Computed values

[a collision-limit estimate on ωB97M-V//PBE0-D3(BJ)] gas-phase reaction [YMe3]2 → 2 YMe3 (remark: not checked against measurements): log10 of an upper bound on the high-pressure rate constant in s⁻¹ (200 °C) = -4.1, log10 of an upper bound on the high-pressure rate constant in s⁻¹ (300 °C) = 0.1, log10 of an upper bound on the high-pressure rate constant in s⁻¹ (400 °C) = 3.0
[r2SCAN+rVV10] clean W(110), band of the C-H stretch of CH bonded to two C and W (the highest in wavenumber of 3 such; 2 modes per cell) at the reacting site after the step aniline → NHPh* + H* (aniline dissociates at a bond to H), lateral cell size 1.1 nm² (remark: such values missed their lab check in r2SCAN+rVV10; the product may have lower forms): harmonic wavenumber (intensity-weighted mean) = 3154 cm-1, anharmonic wavenumber (Morse estimate) = 3022 cm-1, harmonic wavenumber with D in place of H = 2326 cm-1
[HSE06-D3(BJ)] β-Si3N4(10-10) with 4.5 NH2/nm² and 4.5 NH/nm², band of the antisymmetric deformation of CH3 bonded to Si (6 modes per cell) at the reacting site after the step N-H* + SiMe3(NMe2) → N-SiMe3* + HNMe2, lateral cell size 1.3 nm² (remark: such values missed their lab check in r2SCAN+rVV10; the product may have lower forms): harmonic wavenumber (intensity-weighted mean) = 1460 cm-1
[r2SCAN meta-GGA] W substituting for Ni at the coincidence interface of NiAl(110) with N-terminated wurtzite AlN(000-1), substituting for Ni 2.7 Å from the interface plane, one solute atom per 0.93 nm², matched at 8:11 surface cells, rotated by 12.4°, AlN strained by 3.7% and -2.7% (remark: not checked against measurements; an idealized interface, with no sites tried inside the AlN): segregation energy from a substitutional site in bulk NiAl (negative if bound) = -0.88 eV
[HSE06 on r2SCAN geometries] amorphous Ga2O3, O atom (bonded to 3 Ga; 2.66 Å from the defect) (the lower in coupling of 2 such) at an O vacancy holding one H (charge -1; as H on metal; the missing O was bonded to 3 Ga; nearest metals Ga at 1.5 Å, Ga at 1.8 Å, Ga at 2.2 Å, Ga at 3.3 Å and Ga at 3.4 Å) (remark: such values missed their lab check; a learned potential made the glass; metals trap two of the electrons): quadrupole coupling C_Q of ¹⁷O = 6.22 MHz
[DFT-LDA] rs-AlN with 4.17 cation% Ca and 4.17 cation% Ge, 0 GPa, Al44Ca2Ge2N48 quasirandom supercell, single configuration (remark: the same calculation in r2SCAN+rVV10 missed its lab check): energy relative to the wurtzite phase = 242.7 meV per formula unit
[r2SCAN-D4//ωB97X-D3(BJ)] the gas-phase dissociative ionization e⁻ + Ge(NMe2)4 → Ge(NMe2)3 + NMe2⁺ (rearranged) + 2 e⁻ (remark: not checked against measurements): thermochemical threshold energy at 0 K = 8.65 eV
[detailed balance with unit sticking on optB88-vdW//rev-vdW-DF2] CuI adsorbed on θ-CuAl2(101) (Al/Cu-terminated) (remark: the same calculation in rev-vdW-DF2 missed its lab check on binding energies): log10 of the desorption rate constant in s⁻¹ (200 °C) = -17.8, log10 of the desorption rate constant in s⁻¹ (300 °C) = -12.0, log10 of the desorption rate constant in s⁻¹ (400 °C) = -7.9
[PBE0-D3(BJ) on r2SCAN+rVV10 geometries] a-Nb2O5, reaction Nb-O + HCl → Nb-Cl + H-O of one molecule with one Nb-O bond, one site picked for a low-lying product, d(Nb–O) = 1.87 Å, ∠Nb–O–Nb = 111°, attacked Nb bound to 5 O, leaving O to 2 Nb (remark: a learned potential made the glass; the molecule splits at another bond first; the attacked bond doesn't fully break): theoretical gap of the cell at Γ (in the product) = 4.67 eV
[HSE06 ΔSCF on r2SCAN geometries] amorphous 5:1:6 indium-gallium-zinc oxide, O atom (neighbours Zn at 2.00 Å (which has 5 O), In at 2.11 Å (6 O), In at 2.15 Å (5 O), In at 2.28 Å (6 O)), quenched structure 5, no defects (remark: not checked against measurements; a learned potential made the glass): core-level O 1s binding-energy shift (relative to its element's mean in the defect-free film) = -0.41 eV
[PBEsol on r2SCAN geometries] MoP (molybdenum monophosphide) (P-6m2), Os_Mo center, chemical potentials bounded by the elemental phases or spontaneous vacancy formation, competing compounds not considered (remark: not checked against measurements): solution energy (Mo-rich, Os from bulk Os) = 1.58 eV, solution energy (P-rich, Os from bulk Os) = 0.05 eV
[HSE06-D3(BJ)//r2SCAN+rVV10] hydrogen-terminated germanium (111) with one Ge-H bond per top-layer atom, etch step (*Ge)3Ge(OH) + H2O(g) + NH3(g) → (*Ge)2Ge(OH)2 + *GeH + NH3(g) (H2O breaking the Ge-Ge back bond, with NH3 as the proton's relay), periodic slab with a lateral area of 1.25 nm² (remark: r2SCAN+rVV10 missed its lab check on barriers): activation barrier (from the adsorbed state) = 2.68 eV, transition-state energy (relative to the separated reactants) = 1.79 eV, reverse barrier (from the adsorbed products) = 1.17 eV
[HISS] single O vacancy near where Al2O3 meets the Ga-terminated (001) face of GaAs, 1.3 Å into the amorphous Al2O3 from interface 2, the lower cation-terminated (001) face of GaAs against Al2O3, at a site bonded to 2 Al + 1 Ga, Fermi level at the VBM of GaAs, against O2 molecules (remark: one site in one model; not checked against measurements): formation energy (charge +1) = 3.73 eV, formation energy (charge 0) = 4.76 eV
[LAK on r2SCAN geometries] amorphous Ga-Zn oxide (Ga:Zn = 5:1), Ga atom (with a share of the trapped electrons; neighbours O at 1.87, 1.87 and 1.91 Å; nearest metal Ga at 2.41 Å; 1.45 Å from the defect) at an O vacancy (charge 0; the missing O was bonded to 2 Ga and 1 Zn; nearest metals Ga at 1.4 Å, Ga at 1.6 Å, Zn at 2.3 Å, Ga at 2.8 Å and Ga at 3.2 Å) (remark: such values missed their lab check; a learned potential made the glass; the sign means little, as η is near 1): quadrupole coupling C_Q of ⁷¹Ga = 15.6 MHz, field-gradient asymmetry η = 1
[DFT-LDA] scandium-doped HfO2 in the polar Pca2_1 phase, Sc on 12.5% of cation sites with compensating V_O on 3.12% of O sites, (001) film, +2% biaxial strain, Hf28Sc4O62 SQS cell, homogeneous polarization switching with polar and spacer layers interchanged (remark: not checked against measurements): switching barrier = 37.2 meV per formula unit, energy of the reversed state relative to the start, with the dopants left in place = 27.1 meV per formula unit, spontaneous polarization (half the charge switched along c) = 48.2 μC/cm²
[HISS] m-hafnium(IV) oxide, (Ca_Hf–F_i) defect complex, spin magnetic moments of 0 and 1 μB in charge states -1 and -2, respectively (remark: the same atoms are lower as another defect; a lower electronic state was found; it has rearranged away from the named sites; one charge is never the lowest (negative U); from an extrapolated curve; such barriers missed their lab check, and real ones can be far lower): classical capture barrier from the configuration-coordinate curves (electron capture at charge -1) = 0.11 eV, Marcus capture barrier (electron capture at charge -1) = 0.03 eV
[RPBE on rescaled rev-vdW-DF2 geometries] one Nb atom replacing one Si atom 0.4 Å under the Si-terminated (10-12) face of NbSi2 (remark: the same calculation in rev-vdW-DF2 missed its lab check on pure metals): substitution energy (Nb taken from solid Nb, Si returned to solid Si) = 1.57 eV, segregation energy (from the like site 4.1 Å deep, negative if this site is favored) = -0.25 eV
[B2GP-PLYP-D3(BJ)//ωB97X-D3(BJ)] the gas-phase dissociative ionization e⁻ + V(NtBu)Br3 → V(NtBu)Br2 + Br⁺ + 2 e⁻ (remark: not checked against measurements; the double hybrid and the other functionals disagree; spin-contaminated): thermochemical threshold energy at 0 K = 16.04 eV
[r2SCAN meta-GGA] AlSb:Zn (F-43m, N_Zn = 2.7×10²⁰ cm⁻³, 1.56% of Al sites), ordered doping with neutral centers, lattice parameters constrained to undoped r2SCAN+rVV10 values, excluding spin-orbit coupling (remark: not checked against measurements): theoretical band gap of the undoped host = 1.469 eV
[binary-encounter-Bethe (BEB) theory on Hartree-Fock orbitals with an ωB97M-V threshold] gaseous Si(nPr)F3, name: trifluoro(propyl)silane (remark: this method missed its lab check): peak total electron-impact ionization cross section = 12.2 Å²
[RPBE//rev-vdW-DF2] the reaction CoCl2* → CoCl* + Cl* on Co/Si-terminated CoSi(100) precovered with 20.5 Co per nm², 1.17 nm² cell (remark: it may split as it lands): activation barrier from the adsorbed reactant = 0.05 eV
[r2SCAN ΔSCF on HSE06 geometries] amorphous InGa3Zn2O8 capped with amorphous Al2O3, Al atom (bonded to 5 O at 1.80 to 1.90 Å; bonded to the added O; 2.7 Å into the amorphous Al2O3 from the interface) at interstitial O (charge -2; 2.8 Å into the amorphous Al2O3 from the interface) in a stack (remark: atoms' shifts narrowly missed their lab check; one small model of the interface; includes a wider rearrangement of the stack; the frozen core made Al's shifts 12% off in test molecules): core-level Al 2p binding-energy shift (relative to the mean line inside the amorphous Al2O3 without the defect) = -1.51 eV
[r2SCAN meta-GGA] amorphous 1:4:1 indium-gallium-zinc oxide, O atom (bonded to 3 Ga; 3.45 Å from the defect) at interstitial H (charge +1; as a hydroxyl; nearest metals Ga at 2.3 Å, Zn at 2.4 Å, Zn at 2.4 Å, Ga at 2.7 Å and Ga at 3.0 Å) (remark: not checked against measurements; a learned potential made the glass; without the cell's charged background, about 0.2 eV higher per unit of positive charge; with the core hole its sign may differ): initial-state O 1s binding-energy shift (relative to its element's mean in the defect-free film) = 0.55 eV, initial-state O 1s binding-energy shift (relative to the same atom without the defect) = 0.03 eV
[LAK on r2SCAN geometries] amorphous InGaO_x (In/Ga = 3/1), O atom (bonded to 2 In and 1 Ga; 3.34 Å from the defect) at an O vacancy (charge +2; the missing O was bonded to 2 In and 1 Ga; nearest metals Ga at 2.1 Å, In at 2.5 Å, In at 2.7 Å, In at 3.1 Å and In at 3.2 Å) (remark: such values missed their lab check; a learned potential made the glass): quadrupole coupling C_Q of ¹⁷O = 4.84 MHz